Calculated properties

Calculations on the etch step CH3Cl(g) → CH3 (on 1 O) + Cl (on 1 Hf) (CH3Cl breaking its C-Cl bond) on pristine amorphous HfO2 surface (1.19 nm² slab cell) with ωB97M-V//r2SCAN+rVV10 (remark: not checked against measurements; one patch of a glass that a learned potential made) yield an adsorption energy of the reactant in the initial state, negative when bound of -1.07 eV and an energy of the product relative to the separated reactants of -1.86 eV.
Calculations on the initial uptake of HfI4 after the inhibitor acetylacetone (enol) (100 Pa; a full layer wherever it stays) on bare Ru(0001) surface relative to amorphous HfO2 with 6.7 OH nm⁻² (partial pressure of the precursor: 10 Pa) with transition-state theory on optB88-vdW//r2SCAN+rVV10 (no better than guessing on published processes) (remark: r2SCAN+rVV10 missed its lab check on sticking probabilities; first steps on ideal surfaces, not a film's selectivity; one patch of a glass that a learned potential made; this approach missed its lab check on selectivity; uptake on HfO2 is rough; uptake on Ru(0001) is rough) yield a log10(R_Ru(0001)/R_HfO2) for uptake at 150 °C of 10.2 and a log10(R_Ru(0001)/R_HfO2) for uptake at 250 °C of 9.3.
Calculations on the gas-phase reaction TiF4(NCMe) → TiF4 + MeCN (NCMe: acetonitrile) with a collision-limit estimate on CCSD(T)//PBE0-D3(BJ) (remark: not checked against measurements) yield a maximum possible log10 k∞ at 200 °C, k∞ in s⁻¹ of 10.9, a maximum possible log10 k∞ at 300 °C, k∞ in s⁻¹ of 12.0 and a maximum possible log10 k∞ at 400 °C, k∞ in s⁻¹ of 12.7.
With HSE06 on r2SCAN geometries, we obtain for a Zn atom (neighbours O at 1.87, 1.89 and 1.94 Å; nearest metal Ga at 2.94 Å; 2.23 Å from the defect) at interstitial H (charge +1; as a hydroxyl; nearest metals Zn at 2.2 Å, Zn at 2.5 Å, In at 2.6 Å, In at 2.8 Å and In at 2.8 Å) in amorphous In-Ga-Zn oxide (In:Ga:Zn = 1:1:2) (remark: such values missed their lab check; a learned potential made the glass) a ⁶⁷Zn quadrupolar coupling constant C_Q of 50.6 MHz and an asymmetry parameter of the nuclear quadrupole interaction of 0.38.
Calculations on a Ga atom (bonded to 4 O; to 5 O without the defect; 2.39 Å from the defect) at an O vacancy (charge +2; the missing O was bonded to 2 Ga and 1 Zn; nearest metals Ga at 2.3 Å, Zn at 2.4 Å, Ga at 2.4 Å, Ga at 3.1 Å and In at 3.5 Å) in amorphous InGaZnO4 with HSE06 on r2SCAN geometries (remark: such values missed their lab check; a learned potential made the glass; the sign means little, as η is near 1) yield a ⁷¹Ga NMR quadrupolar coupling parameter C_Q of -8.1 MHz.
With PBEsol, we obtain for rutile TiO2 with 2 La_Ti and 1 V_O per 16-f.u. cell (lowest-energy ordering found, stress-free lattice, symmetry P1, ideal rutile axes chosen so that a ≤ b, single domain, mechanically clamped response at 0 K) (remark: the same calculation in r2SCAN+rVV10 missed its lab check; the rutile cell is partly reconstructed; the rutile cell can't hold a distortion that may lower it; undoped rutile TiO2 comes out much too soft) a lowest eigenvalue of ε(0) of 39.0, a median eigenvalue of the static permittivity tensor εs of 79.0 and a highest principal value of the static permittivity tensor of 94.8.
Calculations on the monoanion [Ta(O2)3(H2O)2]⁻ in water solution (dodecahedral, singlet, ligand bound by 6 O; ligand, in any protonation state: peroxide) with ωB97M-V/SMD//B3LYP-D4 with 12 explicit outer waters yield a summed IAO partial charge of the outer waters of -0.15 e.
Calculations on the Pt-rich antiphase boundary on (1 1 1) with displacement vector 1/2[1 0 0] in fluorite PtAl2 with r2SCAN yield a radius of the largest empty sphere, measured to the nearest nucleus of 2.56 angstrom.
Calculations on the reaction iPr-dad* → CH3CH(CH3)NCHCHNC(CH3)CH3* + H* on Al/Ni-terminated NiAl(110) (iPr-dad: 1,4-diisopropyl-1,4-diazabutadiene) with rev-vdW-DF2 (remark: not checked against measurements) yield an energy of reaction with all species adsorbed separately of 0.15 eV.
Calculations on Ni(iPr-amd)2 adsorbed on Ni-terminated δ-Ni2Si(100) (axes b < a < c) (iPr-amd: N,N'-diisopropylacetamidinate) with detailed balance with unit sticking on optB88-vdW//rev-vdW-DF2 (remark: the same calculation in rev-vdW-DF2 missed its lab check on binding energies) yield a log10 of the rate constant for desorption in s⁻¹ at 200 °C of -13.9, a log10 of the rate constant for desorption in s⁻¹ at 300 °C of -7.7 and a log10 of the rate constant for desorption in s⁻¹ at 400 °C of -3.3.
With r2SCAN+rVV10//rev-vdW-DF2, we obtain for the reaction CH3C(CH)CH* → CH2C(CH)CH* + H* on Si-terminated hexagonal MoSi2(10-11) (remark: not checked against measurements) an energy of reaction with all species adsorbed separately of 0.19 eV.
Calculations on one extra H2O molecule (intact or dissociated into two OH groups) in amorphous In-Ga-Zn-O (In:Ga:Zn = 10:1:1) (at a site beside a void where it rests at charge 0 as two hydroxyls, with O bonded to In at 2.15 Å, In at 2.17 Å, and O bonded to In at 2.22 Å, In at 2.23 Å, In at 2.25 Å) with DD-PBE0 (remark: a learned potential made the glass; not checked against measurements, and a related check on crystals missed; one site in one model) yield an E_2OH − E_molecule of -1.27 eV.
With r2SCAN, we obtain for Al impurity at the coincidence-matched Cu(111)/Ta(110) (bcc) heterointerface (areal solute density 1/0.78 nm⁻², commensurate 14:10 surface cells, θ = 10.2°, ε(Ta) = 3.1%, -2.7%) (remark: not checked against measurements; an idealized interface, with no sites tried inside the Ta; the conductor would break within itself first) an E_seg,FS (solute, bulk Cu substitutional site to Cu fracture surface, negative if bound) of -0.15 eV.
With PBEsol + Landauer transport, we obtain for substitutional Mg on Co sites at the Σ11 (113)[1-10] STGB in fluorite CoSi2 (2.13 solute atoms/nm²) (remark: the same calculation in r2SCAN missed its lab check on pure metals' clean boundaries; may not be converged) an excess specific resistance relative to the clean boundary of -0.26 fΩ m², an area-specific resistance of 1.61 fΩ m², a ⟨R⟩, average electron reflection probability of 56.6 % and a Landauer G/A of 0.3511 ×10¹⁵ S/m².
Calculations on C on Si's site in β-Si3N4 (space group P63/m) (charge -3, spin 1/2, about C1 symmetry, nucleus: Si with 4 N at 1.73 to 1.77 Å, 3.03 Å from the atom with the most spin) with HSE06 (remark: this charge is never the stable one; the isotropic part lacks core polarization) yield a ²⁹Si a_iso of -18.3 MHz and an axial component b of the ²⁹Si hyperfine tensor (A∥ = a + 2b) of -2.63 MHz.
With ωB97M-V//PBE0-D3(BJ), we obtain for gaseous Al(OH)2 a multiplicity of the most stable spin state of 2.
Calculations on an O atom (neighbours Ga at 1.82 Å (which has 4 O), Zn at 1.97 Å (5 O), In at 2.03 Å (6 O)) in amorphous mixed oxide of indium, gallium and zinc in the atomic proportions 1:3:6 (non-defective cell, melt-quench realization 4) with r2SCAN ΔSCF (remark: not checked against measurements; a learned potential made the glass) yield an O 1s BE shift vs. mean O BE of the defect-free film of -0.24 eV.
With r2SCAN+rVV10, we obtain for the band of the O-H stretch of hydrogen-bonded OH bonded to two Al (one mode per cell) at the reacting site after the step O-H* + MoOCl4 → O-MoOCl3* + HCl on hydroxylated α-Al2O3(0001) (15.3 bridging OH/nm²) (1.4 nm² per periodic cell) (remark: such values missed their lab check in r2SCAN+rVV10; the product may have lower forms) a harmonic normal-mode frequency of 3725 cm^-1 and a harmonic wavenumber after deuteration (H → D) of 2712 cm^-1.
Calculations on the reactant complex (RC) for Si(CH3)3(OCH3) + Si(O)(OSiH3)3 → Si(CH3)3(OCH2) + Si(OH)(OSiH3)3 in the gas phase (doublet; second reactant: a molecular model of a non-bridging oxygen, which is an Si-O radical; surface modeled: silica) with ωB97X-D3(BJ) yield an entropy minus the summed entropies of the isolated reactants, all at 1 bar and 298 K of -217.0 J/(mol K), a net charge of the first reactant fragment from Hirshfeld population analysis of 0.14 e and a net spin population on the first reactant fragment of 0.10.
With harmonic transition-state theory on r2SCAN+rVV10//rev-vdW-DF2, we obtain for the elementary step MoI2* + * → MoI* + I* on Mo(111) (remark: the same calculation in rev-vdW-DF2 missed its lab check on barriers) a log10(kf/s⁻¹) at 200 °C of 7.6, a log10(kf/s⁻¹) at 300 °C of 8.4, a log10(kf/s⁻¹) at 400 °C of 8.9 and a log10 of the backward rate constant in site⁻¹ s⁻¹ at 300 °C and unit coverages of 8.1.
With r2SCAN, we obtain for 4H-SiC (P63mc) with Ga on 2.08% of the Si sites (1.0×10²¹ cm⁻³) (periodic array of neutral dopants, site beside 4 C (hexagonal), at the undoped r2SCAN lattice, site symmetry 3m, no spin-orbit coupling) (remark: not checked against measurements; another form is close in energy, and other methods may prefer it) an energy shift of the top of the valence band on doping, with the cores of the host atoms lined up of 0.090 eV, a valence-band-edge spectral weight after doping of 91 %, a Ga character of the VBM of 2.9 %, a conduction-band shift ΔEc relative to the undoped crystal, aligned at the host cores of 0.080 eV, an unfolded spectral weight of the conduction band minimum of 99 % and a projection of the CBM state onto Ga of 0.7 %.
Calculations on the gas-phase ion-pair formation e⁻ + C6H5F → Ph⁺ + F⁻ + e⁻ (parent molecule: fluorobenzene) with r2SCAN-D4//ωB97X-D3(BJ) (remark: not checked against measurements) yield a thermochemical reaction threshold ΔE(0 K) of 10.27 eV.
With ωB97X-D3(BJ), we obtain for gaseous MnH(CO)3 (name: tricarbonylhydridomanganese) (remark: a ground state's spin is unsure) a distance between the manganese and hydrogen atoms of 1.604 angstrom, a minimum Mn–C distance between central atom and ligand of 1.857 angstrom, a longest Mn–C distance from the central atom to a ligand of 1.947 angstrom, a smallest angle subtended at manganese by two bonded carbon atoms of 98 °, a max. bond angle C-Mn-C of 162 ° and a minimum bond angle θ(C–Mn–H) of 81 °.
With collision-limit rate theory on ωB97M-V//ωB97X-D3(BJ), we obtain for the gas-phase ligand exchange CoCp2 + AlCl3 → CoCpCl + AlCpCl2 (remark: not checked against measurements; no saddle was found, and the real rate may be far lower; needs a change of spin, so may be far slower) a log10 of an upper bound on the rate constant in cm³ molecule⁻¹ s⁻¹ (100 °C, quartet path, high-pressure limit) of -13.7, a log10 of an upper bound on the rate constant in cm³ molecule⁻¹ s⁻¹ (200 °C, quartet path, high-pressure limit) of -12.3, a log10 of an upper bound on the rate constant in cm³ molecule⁻¹ s⁻¹ (300 °C, quartet path, high-pressure limit) of -11.5 and a log10 of an upper bound on the rate constant in cm³ molecule⁻¹ s⁻¹ (400 °C, quartet path, high-pressure limit) of -10.9.
Calculations on LiPd2Sn (space group Fm-3m) (r2SCAN structure) with PBEsol + Boltzmann transport with a constant mean free path (remark: not checked against measurements; the lattice has imaginary phonons at 295 K in one or more functionals) yield a transverse orbital magnetoresistance ratio averaged over three axes for field times mean free path of 100 T nm of 0.77 %, a transverse orbital magnetoresistance ratio averaged over three axes for field times mean free path of 1000 T nm of 21 %, a longitudinal orbital magnetoresistance Δρ/ρ at Bℓ = 100 T nm, averaged over three axes of 0.13 % and a longitudinal orbital magnetoresistance Δρ/ρ at Bℓ = 1000 T nm, averaged over three axes of 4.3 %.
With rev-vdW-DF2, we obtain for adsorbed CH3CHC(O)CHCHCHC on Rh(111) (remark: this method missed its lab check) an E_form (ref. CH4(g), H2O(g), H2(g)) of 5.92 eV.
Calculations on an inhibitor layer of methoxytrimethylsilane (bound by SiMe3(OMe) + H* → SiC3H9* + CH4O) on amorphous SiO2 with 4.1 OH per 100 Å² of surface (1.45 nm² slab cell, inhibitor loading 0.7 molecules/nm²) with r2SCAN+rVV10 (remark: one patch of a glass that a learned potential made; the slab has a lower form; this layer may not form) yield a mean Si–O bond distance between adsorbate and surface of 1.65 angstrom, a Bader charge of the largest adsorbed moiety of a molecule, averaged over the molecules of 0.89 e and a Δμz of the cell relative to the uninhibited surface, with z along the outward normal and positive meaning positive end outward of 0.07 e Å.
With PBE0-D3(BJ)//ωB97X-D3(BJ), we obtain for dissociative electron attachment to gas-phase W(CO)5(N2) producing W(CO)4(N2)⁻ and CO (remark: not checked against measurements) a thermochemical reaction threshold ΔE(0 K) of -0.11 eV.
Calculations on F on O's site in amorphous In-Ga-Zn oxide (In:Ga:Zn = 2:3:1) (at an O site originally bonded to Ga at 1.84 Å, Ga at 1.85 Å, In at 2.16 Å, Fermi level at the conduction band minimum, against ½F2 and ½O2) with DD-PBE0 (remark: a learned potential made the glass; not checked against measurements; one site in one model) yield a formation energy in charge state +1 of 0.33 eV.
Calculations on a-Al2O3/a-InGa3Zn2O8 interface with a nearby oxygen vacancy (0.7 Å deep in a-Al2O3, measured from interface 1) with TASK (remark: one site in one model; one charge is only metastable; a lower structure may be missing; the same calculation in HSE06 missed its lab check) yield a (+2/+1) charge transition level above the a-InGa3Zn2O8 VBM of 3.72 eV and a (+2/0) charge transition level above the a-InGa3Zn2O8 VBM of 3.24 eV.
With r2SCAN+rVV10, we obtain for the reaction Ru(tmm)(CO)3 → Ru(tmm)(CO)2* + CO* (Ru(tmm)(CO)3 = tricarbonyl(trimethylenemethane)ruthenium) at a full inhibitor layer of 1-hexyne (bound by BuCCH → C6H9* + ½ H2; 6.1 per nm²), less one molecule per cell, on clean (111) facet of Cu (in-plane cell area 1.48 nm²) (remark: not checked against measurements; the inhibitors move aside, over an unknown barrier; the top may be a constrained point on the way into the layer) a TS energy relative to separated reactants of 1.10 eV and a transition-state energy difference between the inhibited and uninhibited surfaces (inhibited − uninhibited, each at its best site) of 1.85 eV.
Calculations on RuAl (CsCl prototype) with Ru replaced by Mn at the Σ5 [001](310) STGB (3.55 solute atoms/nm²) with LDA + Landauer transport (remark: the same calculation in r2SCAN missed its lab check on pure metals' clean boundaries; what a magnetic solute adds depends strongly on the functional; may not be converged) yield a spin-up channel area-specific resistance of 4.15 fΩ m² and a spin-down resistance-area product of 4.57 fΩ m².